Computed values

HSE06 ΔSCF gives an added F atom (bonded to 1 Si at 1.60 Å; 2.0 Å into the amorphous SiO2 from the interface) at a regular Si-Si bond with added F (charge -1; 0.4 Å into the Si from the interface) in a stack of SiO2-covered Si(001) (model #3) (remark: atoms' shifts narrowly missed their lab check; one small model of the interface; the passivant doesn't stay bonded at the defect; the named bond stays whole, and another breaks) a Si-VBM-referenced F 1s binding energy Eb with single-line calibration to experiment of 685.20 eV.

r2SCAN+rVV10 gives one He atom in amorphous Nb2O5 network (guest at the saddle point in one glass model's migration bottleneck, inside a ring with 6 Nb and 6 O members, centred 1.99 Å from the nearest atom before gas insertion, tightest contact He to O 2.20 Å) (remark: a learned potential made the glass) a maximum guest harmonic frequency in the frozen-host approximation of 580 cm^-1 and a guest harm. vib. freq. (2nd highest, glass fixed) of 380 cm^-1.

r2SCAN meta-GGA predicts that interstitial H next to interstitial O in InGaZnO4 in P2/m (Ga and Zn ordered in rows, charge +1, on the O site with 1 Ga at 1.94 Å and 3 In at 2.21 to 2.23 Å) has a Bader charge on a single O atom at 2.9 Å from the defect centre of -1.28 e, a Bader charge on a single Ga atom at 2.9 Å from the defect centre of 1.93 e, a Bader charge on a single O atom at 3.0 Å from the defect centre of -1.28 e, a Bader charge on a single In atom at 3.0 Å from the defect centre of 1.96 e, a Bader charge on a single In atom at 3.2 Å from the defect centre of 1.95 e and a Bader charge on a single Zn atom at 3.2 Å from the defect centre of 1.32 e.

r2SCAN+rVV10 predicts that a pseudomorphically strained Pb thin film on an adsorbate-free ZrN(100) substrate (θ = 3 ML) (remark: the program warned about an electronic state) has a surface work function of 4.07 eV, a min. distance, first deposited layer to substrate nitrogen atoms of 3.21 Å, an average Bader charge of the first-layer atoms of -0.18 e and a magnitude of the topmost atomic layer's Hirshfeld magnetic moment per atom (spin only) of 0.00 μ_B.

r2SCAN with semicore states gives an In atom (bonded to 6 O at 2.06 to 2.28 Å) in amorphous oxide with a metal composition of In:Ga:Zn = 3:2:1 (sample 1, generated by quenching, no defect introduced) (remark: such values missed their lab check, which had only other elements; a learned potential made the glass) a C_Q(¹¹⁵In) of 213 MHz.

r2SCAN+rVV10 with HSE06 band edges predicts that Si_i in As2Se3 in #12 (remark: a further charge may be stable; a charge may not be stable; a lower state may be missing; this method missed its lab check) has a q_max (stable charge states) of 4 e.

LAK on r2SCAN geometries gives an In atom (bonded to 5 O at 2.08 to 2.27 Å) in amorphous In2O3 (defect-free, quenched sample 4) (remark: such values missed their lab check, which had only other elements; a learned potential made the glass) a C_Q(¹¹⁵In) of -190 MHz.

r2SCAN meta-GGA gives O vacancy with 2 added H atoms near the amorphous Al2O3/amorphous InGa3Zn2O8 interface (at a depth of 0.7 Å in amorphous Al2O3 from interface 1) (remark: one site in one model; a lower structure may be missing; the passivant doesn't stay bonded at the defect; includes a wider rearrangement of the stack; an unsure charge correction; not checked against measurements) a reaction energy for defect passivation using H2 molecules as source or sink of atoms, Fermi level at the middle of the amorphous InGa3Zn2O8 band gap (exothermic negative) of -2.72 eV.